Calculated properties

| Compound | Case | Theory | Remark | ΔE_ads for the molecularly adsorbed state (negative = stable) [eV] |
|---|---|---|---|---|
| clean Cu(111) | SiH3(NSi2H6) adsorbed on a full inhibitor layer of aniline (bound by aniline → C6H6N* + ½ H2; 5.4 per nm²), in-plane cell area 1.48 nm² | r2SCAN+rVV10 | not checked against measurements | -0.32 |
| clean Ru(0001) | tetrakis(dimethylamido)hafnium adsorbed on a full inhibitor layer of diethyl disulfide (bound by Et2S2 → 2 C2H5S*; 2.5 per nm²), less one molecule per cell,, in-plane cell area 1.57 nm² | optB88-vdW//r2SCAN+rVV10 | not checked against measurements | -1.15 |
| a-HfO2 (6.7 OH/nm²) bearing O-Ru(EtCp)* formed by O-H* + Ru(EtCp)(NC4H4) → O-Ru(EtCp)* + C4H4NH | H2 adsorbed, in-plane cell area 1.19 nm² | rev-vdW-DF2//r2SCAN+rVV10 | not checked against measurements; one patch of a glass that a learned potential made | -0.11 |
| clean Mo(110) | H2 adsorbed on a full inhibitor layer of trimethoxy(phenyl)silane (bound by SiPh(OMe)3 → SiC9H13O3* + ½ H2; 1.3 per nm²), in-plane cell area 1.54 nm² | optB88-vdW//r2SCAN+rVV10 | r2SCAN+rVV10 missed its lab check on layers' densities and losses | -0.23 |
| a-Si3N4 slab terminated by NH2 (4.3 nm⁻²) and NH (4.3 nm⁻²) | bis(ethylcyclopentadienyl)ruthenium adsorbed on a full inhibitor layer of pinacolborane (bound by HBpin + H* → BC6H12O2* + H2; 1.7 per nm²), less one molecule per cell,, in-plane cell area 1.16 nm² | optB88-vdW//r2SCAN+rVV10 | not checked against measurements; one patch of a glass that a learned potential made; the slab has a lower form | -1.49 |
| TiN (100), bare | tricarbonyl(trimethylenemethane)ruthenium adsorbed on a full inhibitor layer of isopropanol (bound by iPrOH → C3H7O* + ½ H2; 5.0 per nm²), less one molecule per cell,, in-plane cell area 1.78 nm² | optB88-vdW//r2SCAN+rVV10 | not checked against measurements; its electronic state is in doubt | -0.73 |
| methylated amorphous SiO2 (a model of SiOCH), with 2.8 Si-CH3 and 1.4 OH per nm², carrying the product of O-H* + MoCp2H2 → O-MoH2(C5H5)* + CpH | H2 adsorbed, 1.45 nm² cell | HSE06-D3(BJ)//r2SCAN+rVV10 | not checked against measurements; one patch of a glass that a learned potential made; the slab may have a lower form | -0.27 |
| clean W(110) | H2 adsorbed on a full inhibitor layer of ethanethiol (bound by EtSH → C2H5S* + ½ H2; 6.1 per nm²), in-plane cell area 1.48 nm² | RPBE//r2SCAN+rVV10 | r2SCAN+rVV10 missed its lab check on layers' densities and losses | -0.01 |
| bare Pt(111) | MoCl5 adsorbed on a full inhibitor layer of butanal (bound by butanal → C4H7O* + ½ H2; 5.4 per nm²), less one molecule per cell,, 1.67 nm² cell | r2SCAN+rVV10 | not checked against measurements; it binds more strongly between the inhibitors; the adsorbed precursor is ionized, so this holds only at about one per cell; the reference layer relaxed to a lower form | -1.18 |
| hydroxylated m-ZrO2(-111) surface (4.5 bridging OH/nm²) | MoCl5 adsorbed on a full inhibitor layer of trimethoxy(propyl)silane (bound by Si(nPr)(OMe)3 + H* → SiC5H13O2* + CH4O; 2.3 per nm²), less one molecule per cell,, in-plane cell area 1.33 nm² | rev-vdW-DF2//r2SCAN+rVV10 | not checked against measurements | -1.27 |
| amorphous Al2O3 with 7.2 OH per nm² | Mo(CO)6 adsorbed on a full inhibitor layer of trimethoxy(phenyl)silane (bound by SiPh(OMe)3 + H* → SiC8H11O2* + CH4O; 1.8 per nm²), less one molecule per cell,, 1.11 nm² cell | ωB97M-V//r2SCAN+rVV10 | not checked against measurements; one patch of a glass that a learned potential made; the slab has a lower form | -0.86 |
| hydroxylated w-ZnO(0001) with 5.6 bridging OH nm⁻² | bis(ethylcyclopentadienyl)ruthenium adsorbed on a full inhibitor layer of (dimethylamino)trimethylsilane (bound by SiMe3(NMe2) + H* → SiC3H9* + C2H7N; 2.8 per nm²), less one molecule per cell,, in-plane cell area 1.44 nm² | optB88-vdW//r2SCAN+rVV10 | not checked against measurements; the polar slab has an unscreened field | -1.21 |
| bare W-terminated (0001) surface of WC | Mo(CO)6 adsorbed, in-plane cell area 0.88 nm² | r2SCAN+rVV10 | not checked against measurements | -5.18 |
| Si0.5Ge0.5(100) terminated with OH on the Si atom and H on the Ge atom of every dimer, on alternate sides of the row | HfCl4 adsorbed on a full inhibitor layer of (dimethylamino)trimethylsilane (bound by SiMe3(NMe2) + H* → SiC3H9* + C2H7N; 3.3 per nm²), in-plane cell area 1.22 nm² | r2SCAN+rVV10 | not checked against measurements; one random arrangement of the alloy | -0.36 |
| disordered RuO2 on Ru(0001) with an OH density of 3.8 nm⁻² (ruthenium native-oxide model) | 3-hexyne adsorbed, in-plane cell area 1.57 nm² | RPBE//r2SCAN+rVV10 | not checked against measurements; its electronic state is in doubt; one patch of a glass that a learned potential made | 0.68 |
| bare β-Mo2N(001) | HfCl4 adsorbed, in-plane cell area 1.44 nm² | RPBE//r2SCAN+rVV10 | not checked against measurements; its electronic state is in doubt; r2SCAN+rVV10's magnetism here may be an artefact; the slab has a lower form | -1.56 |
| clean Co(0001) | HfCl4 adsorbed on a full inhibitor layer of trimethoxy(propyl)silane (bound by Si(nPr)(OMe)3 → SiC6H15O3* + ½ H2; 1.4 per nm²), in-plane cell area 1.47 nm² | optB88-vdW//r2SCAN+rVV10 | not checked against measurements; the inhibitors move aside, over an unknown barrier | -2.51 |